| crystal | symmetry | functional | remark | net magnetization [μB per atom] |
|---|---|---|---|---|
| Li4 Na1 Rb1 Sb2 | R-3m, No. 166 | r²SCAN+rVV10 | - | 0.00 |
| O4 Sn1 Zr1 | P2/c, No. 13 | r²SCAN+rVV10 | - | 0.00 |
| NiGe2 | Cmce | r2SCAN | - | 0.00 |
| BaCdZnO3 | Imm2 | r2SCAN | - | 0.00 |
| NiScF7 | P21 | r²SCAN+U | - | 0.00 |
| Nd2 O2 Te1 | I4/mmm, No. 139 | r2SCAN | 4f moments left out | 0.00 |
| Be1 Cd1 F4 | I41/amd, No. 141 | r2SCAN | - | 0.00 |
| gamma-Nb5Si3 | - | r2SCAN | - | 0.00 |